{"compound": "HfTiSi2(010)", "space_group": "Pmc2_1", "system": "film 15.3 angstroms in thickness", "method": "DFT-r2SCAN", "remark": "doubtful: it includes the strain energy of another functional's geometry", "γ_surf [J/m²]": 2.5}
{"compound": "MgO", "space_group": "Fm-3m", "system": "(110) surface, 7.4 Å film", "method": "DFT-PBE", "remark": "doubtful: it includes the strain energy of another functional's geometry", "γ_surf [J/m²]": 2.2, "lab value": "MgO (Fm-3m): mean surface energy = 1 J/m² (298 K)"}
{"compound": "Mg2CdZnS4(11-20)", "space_group": "P3m1", "system": "film 4.0 angstroms in thickness", "method": "RPBE", "remark": "doubtful: it includes the strain energy of another functional's geometry", "γ_surf [J/m²]": 0.4}
{"compound": "BaFe2Se3", "space_group": "Pnma", "system": "(001) surface, 8.9 Å film", "method": "DFT-PBEsol", "remark": "not the ground state", "γ_surf [J/m²]": 0.6}
{"compound": "InAl4P3As2(010)", "space_group": "Cm", "system": "film 4.0 angstroms in thickness", "method": "PET-OMat-S (machine-learned potential)", "γ_surf [J/m²]": 0.6}
{"compound": "rock salt indium nitride(001)", "space_group": "Fm-3m", "system": "film 14.0 angstroms in thickness", "method": "DFT-PBEsol", "γ_surf [J/m²]": 0.9}
{"compound": "AlN", "space_group": "F-43m", "system": "(110) surface, 10.9 Å film", "method": "DFT (LDA)", "remark": "doubtful: it includes the strain energy of another functional's geometry", "γ_surf [J/m²]": 2.6}
{"compound": "tetrapalladium sulfide(100)", "space_group": "P-42_1c", "system": "film 10.4 angstroms in thickness", "method": "vdW-DF-cx", "remark": "doubtful: it includes the strain energy of another functional's geometry", "γ_surf [J/m²]": 1.9}
{"compound": "In3Ga2P2As3(11-20)", "space_group": "R3m", "system": "film 4.1 angstroms in thickness", "method": "PET-OMat-S (machine-learned potential)", "γ_surf [J/m²]": 0.4}
{"compound": "MgCoF4(010)", "space_group": "Cmmm", "system": "film 6.6 angstroms in thickness", "method": "DFT-PBE", "remark": "doubtful: it includes the strain energy of another functional's geometry", "γ_surf [J/m²]": 0.5}
{"compound": "Fe2Co3", "space_group": "I4/mmm", "system": "(001) surface, 21.3 Å film", "method": "PW91", "remark": "doubtful: it includes the strain energy of another functional's geometry", "γ_surf [J/m²]": 2.6}
{"compound": "InBAs2(11-20)", "space_group": "R3m", "system": "film 7.6 angstroms in thickness", "method": "PET-MAD-S 1.6 (machine-learned potential)", "γ_surf [J/m²]": 0.3}
{"compound": "copper chromium disulfide(11-20)", "space_group": "R3m", "system": "film 6.9 angstroms in thickness", "method": "PBE+U", "remark": "doubtful: it includes the strain energy of another functional's geometry", "γ_surf [J/m²]": 0.8}
{"compound": "NaCl-type thallium(I) bromide(110)", "system": "film 13.9 angstroms in thickness", "method": "DFT-PBEsol", "γ_surf [J/m²]": 0.2}
{"compound": "bcc iron(001)", "space_group": "Im-3m", "system": "film 7.1 angstroms in thickness", "method": "DFT-r2SCAN", "remark": "doubtful: it includes the strain energy of another functional's geometry", "γ_surf [J/m²]": 2.3, "lab value": "Fe (Im-3m): mean surface energy = 1.95 J/m² (in ultra high vacuum or helium)"}
{"compound": "nickel germanide(11-20)", "space_group": "R-3m", "system": "film 8.4 angstroms in thickness", "method": "DFT-PBEsol", "γ_surf [J/m²]": 1.0}